First-principles data

## NiAs-type BaO in P6₃/mmc, no. 194
rigid-ion Morse (force field) results
average volume per atom: 20.9 Å3/atom